First-principles data

Crystal  Symmetry  Case  Method  Remark  Result
amorphous HfO2 with 6.7 OH/nm²  -  reaction O-H* + Ru(EtCp)(dmpd) → O-Ru(EtCp)* + Hdmpd (Ru(EtCp)(dmpd) = (2,4-dimethylpentadienyl)(ethylcyclopentadienyl)ruthenium), surface cell area 1.19 nm²  r2SCAN+rVV10  one patch of a glass that a learned potential made  length of the new Ru-O bond in the product 2.07 Å
hydroxylated monoclinic ZrO2(-111), with 4.5 bridging OH per nm²  -  reaction O-[C4H12NSi]* + Zr(NMe2)4 → O-Zr(NMe2)3* + [C4H12NSi]NMe2* (Zr(NMe2)4 = tetrakis(dimethylamido)zirconium) at a full inhibitor layer of bis(dimethylamino)dimethylsilane (bound by SiMe2(NMe2)2 + H* → SiC4H12N* + C2H7N; 2.3 per nm²), less one molecule per cell,, 1.33 nm² cell, gas at 10 Pa  transition-state theory on optB88-vdW//r2SCAN+rVV10  not checked against measurements; an unconfirmed saddle; with estimated vibrations  log10 of the rate constant of the reaction from the adsorbed state in s⁻¹ (250 °C) -24.5
4-atom W cluster on α-cristobalite SiO2(101) at 4.9 F nm⁻²  -  lowest-lying isomer found, unreacted with the support  HSE06+D3(BJ)//r2SCAN+rVV10  the same calculation in r2SCAN+rVV10 missed its lab check; a much lower form may have been missed; rests on an intact structure that is metastable against reacting with the surface  binding energy per atom against isolated adatoms (positive if bound) 3.17 eV; binding energy per atom against free atoms (positive if bound) 3.52 eV; energy to split into adsorbed clusters of 2 and 2 atoms 5.33 eV
antiparallel bilayer HfSe2 sliding from AbC AcB to AbC BaC stacking  -  biaxial strain of -4%, stacking sequence read from the bottom up, capital letters denote anions  optB86b-vdW  not checked against measurements; rough, as the gap is nearly or fully closed  change in the electrostatic potential step (vacuum above minus below) -27.6 mV; switchable 2D polarization (half the magnitude of the change in the vertical dipole per area) 0.122 pC/m
free-standing (110) slab of polar orthorhombic (Pca21) Hf0.5Zr0.5O2 with 8 cation layers  -  c as the polar axis, Hf layers alternating with Zr layers, each surface carrying 3 adsorbed NH3 per 37 Å²  r2SCAN+rVV10  not checked against measurements  mean cation Bader charge in cation layer 1 (counted from the surface, mean of both faces) 2.63 e; mean cation Bader charge in cation layer 2 (counted from the surface, mean of both faces) 2.66 e; mean cation Bader charge in cation layer 3 (counted from the surface, mean of both faces) 2.67 e; mean cation Bader charge in cation layer 4 (counted from the surface, mean of both faces) 2.67 e
gas-phase electron-impact dissociative ionization e + NiCl2(PH3) → NiCl(PH3)⁺ + Cl + 2e  -  -  PBE0-D3(BJ)//ωB97X-D3(BJ)  not checked against measurements  thermochemical threshold energy at 0 K 11.16 eV
surface reaction CH3CNC(ads) + O(ads) → CH2CNC(ads) + OH(ads) on Ru(0001)  -  -  RPBE//rev-vdW-DF2  -  activation barrier from the separately adsorbed reactants 1.49 eV
gaseous PCl2(OtBu)  -  name: (tert-butoxy)dichlorophosphine  ωB97X-D3(BJ)  -  P-Cl distance (center to ligand) 2.081 Å; P-O distance 1.576 Å; Cl-P-Cl angle 98 degrees; Cl-P-O angle 104 degrees
the gas-phase dissociation SeH(SMe)⁻ → SeH + SMe⁻  -  -  ωB97M-V//ωB97X-D3(BJ)  not checked against measurements  dissociation energy at 0 K 1.12 eV
SiBr2I2 on Si-terminated C54-TiSi2(111)  -  -  optB88-vdW//rev-vdW-DF2  the same calculation in rev-vdW-DF2 missed its lab check  adsorption energy (negative if bound) -0.76 eV; formation energy (against HBr(g), SiH4(g), HI(g) and H2(g)) -3.66 eV
SiTa2V3  P63/mmc, No. 194  r²SCAN geometry  DFT-PBEsol  -  mean Fermi velocity 2.98 ×10⁵ m/s
Ni3Sb  Pmmn, No. 59  r2SCAN-relaxed structure, a < c < b  r2SCAN+SOC  -  ballistic conductance per area (across the (001) plane) 0.849 ×10¹⁵ S/m²; ballistic conductance per area (across the (100) plane) 0.963 ×10¹⁵ S/m²; ballistic conductance per area (across the (010) plane) 0.720 ×10¹⁵ S/m²; ballistic conductance per area (across the (110) plane) 0.914 ×10¹⁵ S/m²; ballistic conductance per area (across the (101) plane) 0.950 ×10¹⁵ S/m²; ballistic conductance per area (across the (011) plane) 0.786 ×10¹⁵ S/m²
O_i in a-In-Zn-O (In:Zn = 1:3)  -  at a site where it rests at charge 0 as a peroxide ion, with O bonded to Zn at 1.94 Å, Zn at 2.09 Å, In at 2.42 Å, and O bonded to Zn at 2.01 Å, In at 2.16 Å, Zn at 2.50 Å, Fermi level at the conduction band minimum, against ½O2  DD-PBE0  a learned potential made the glass; not checked against measurements, and a related check on crystals missed; one site in one model  formation energy (charge 0) 0.89 eV; formation energy (charge -2) -0.45 eV
WCl4 adsorbate on W(110)  -  -  r2SCAN+rVV10//rev-vdW-DF2  the same calculation in rev-vdW-DF2 missed its lab check  adsorption energy (negative if bound) -5.60 eV; formation energy (against W(s), HCl(g) and H2(g)) -5.68 eV
O interstitial at the coincidence-site-lattice interface between NiAl(110) and Si-terminated 3C-SiC(111)  -  A = 1.16 nm² per solute, coincidence lattice of 10:14 surface meshes, azimuthal rotation 10.9°, SiC strained by 1.4% and -0.6%  RPBE  the same calculation in r2SCAN missed its lab check; an idealized interface, with no sites tried inside the SiC; includes a transfer of charge that parted faces wouldn't have  Rice-Wang change in the work of separation per solute atom (negative if embrittling) (solute on the SiC fracture surface) -0.31 eV
amorphous phase of In-Ga-Zn-O with 1:3:6 cation stoichiometry  -  Zn atom (bonded to 4 O; 2.54 Å from the defect) at an O vacancy (charge +2; the missing O was bonded to 1 Ga and 3 Zn; nearest metals Zn at 2.1 Å, Ga at 2.3 Å, Zn at 2.5 Å, Zn at 2.6 Å and Zn at 3.1 Å)  DFT-r2SCAN  such values missed their lab check; a learned potential made the glass; includes a lasting rearrangement of the glass  quadrupole coupling C_Q of ⁶⁷Zn 31.5 MHz; field-gradient asymmetry η 0.21
P substituting for Co at the coincidence interface of Si-terminated CoSi2(111) with N-terminated WC-type TaN(0001)  -  one solute atom per 0.86 nm², matched at 7:12 surface cells, rotated by 10.9°, TaN strained by -2.2% and -2.2%  DFT-r2SCAN  not checked against measurements; an idealized interface, with no sites tried inside the TaN; a lower structure may exist; the clean interface may be only metastable  segregation energy from a substitutional site in bulk CoSi2 (negative if bound) (most stable site) -0.51 eV
bond scission of adsorbed SiI2(CH3)2 that gives SiI(CH3)2* and I* on molybdenum (110)  -  -  r2SCAN+rVV10//rev-vdW-DF2  not checked against measurements  reaction energy (each species adsorbed separately) -0.48 eV
reaction InCl2(g) + e⁻ → InCl(g) + Cl⁻(g)  -  -  ωB97M-V//ωB97X-D3(BJ)  not checked against measurements  thermochemical threshold energy at 0 K -1.71 eV
RuAl  Pm-3m  Fe migration by the vacancy mechanism, on Al's site, paired with a vacancy of Al  PBEsol on r2SCAN geometries  the same calculation in r2SCAN missed its lab check; the vacancy wasn't relaxed in its final electronic state  activation energy of diffusion at a fixed vacancy concentration 4.03 eV
CH4 adsorbed on Si-terminated IrSi(011) (axes b < a < c)  -  -  optB88-vdW//rev-vdW-DF2  the same calculation in rev-vdW-DF2 missed its lab check  adsorption energy (negative if bound) -0.19 eV
adsorbed SiHI2 on Si-terminated tetragonal WSi2(112)  -  -  rev-vdW-DF2  some starts fell apart, so it may be short-lived  shortest bond from adsorbate Si to surface Si 2.34 Å; I-Si bond length within the adsorbate 2.48 Å; Si-H bond length within the adsorbate 1.50 Å
gaseous ZnEt(OMe)  -  name: ethyl(methoxo)zinc  binary-encounter-Bethe (BEB) theory on Hartree-Fock orbitals with an ωB97M-V threshold  not checked against measurements  peak total electron-impact ionization cross section 12.7 Å²; electron energy at the peak of the ionization cross section 82 eV
gas-phase dissociation CH2=C=O⁻ → CHCO⁻ + H  -  parent molecule: ketene  ωB97M-V//ωB97X-D3(BJ)  not checked against measurements; the ion is at best metastable  dissociation energy at 0 K 1.95 eV
GaInO4Zn  P2/m, No. 10  Ga_{Zn}-V_{O} pair, ordered cation arrangement, at the O site with 3 In and 1 Zn nearest neighbours, mean distance 2.12 Å, net magnetization 1 μB in charge state +2 and 0 μB in charge state +1, metastable structure in charge state +1  r2SCAN + one-dimensional multiphonon theory with HSE06 coupling  one charge is never the lowest (negative U); the pair isn't bound at some charges; one vibration describes it poorly; such values missed their lab check badly, and real capture can be far faster  direct multiphonon capture cross-section at 300 K (hole capture at charge +1) 2.4e-20 cm²
AlRh  Pm-3m, No. 221  off-center N on the Rh site  r2SCAN + defect scattering theory  not checked against measurements  residual resistivity in the dilute limit 18.9 μΩ cm per at.%
Al2Ti  Cmmm, No. 65  V_{Al} defect, Al(2b) site, setting with a < b  RPBE + dilute-defect thermodynamics  not checked against measurements  effective formation energy at low temperature (stoichiometric crystal) 1.57 eV
reaction Mo(N(CH3)2)(NH)* → Mo(N(CH3)2)* + NH* on Mo/N-terminated β-Mo2N(001)  -  -  RPBE//rev-vdW-DF2  -  activation barrier from the adsorbed reactant 1.62 eV
6-layer stack of InSe in AbbA BccB AbbA BccB AbbA BccB stacking  -  stacking sequence read from the bottom up, capital letters denote anions  HSE06 on r2SCAN+rVV10 geometries  not checked against measurements  valence band maximum relative to the vacuum above (at Γ) -5.846 eV; share of the valence band maximum on layer 1 from the bottom 7 %; share of the valence band maximum on layer 2 from the bottom 17 %; share of the valence band maximum on layer 3 from the bottom 26 %; share of the valence band maximum on layer 4 from the bottom 25 %; share of the valence band maximum on layer 5 from the bottom 18 %
freestanding (101)-oriented rutile GeO2 (P42/mnm) film 7 cation layers thick  -  bare surfaces  r2SCAN+rVV10  not checked against measurements  surface stress along the cell's 4.40 Å edge (positive if tensile) 0.29 N/m; surface stress perpendicular to the cell's 4.40 Å edge (positive if tensile) 1.29 N/m; magnitude of the shear surface stress along the cell's 4.40 Å edge 0.00 N/m
β-Si3N4(0001) slab terminated by 6.0 NH2 and 6.0 NH per square nanometer of surface  -  O atom (bonded to C and Hf; one of 4 alike) of intact adsorbed Hf(OEt)4, adsorption density 0.67 nm⁻²  PBEsol ΔSCF on r2SCAN+rVV10 geometries  its lab check passed, but had no case like this  core-level O 1s binding energy (from the vacuum level of the adsorbate-free surface, calibrated to one measured line) 535.28 eV
reaction IrO(MeCp)* → IrO* + (MeCp)* on Ir(211)  -  -  rev-vdW-DF2  this method puts whole depositions too far uphill  reaction energy (each species adsorbed separately) -1.04 eV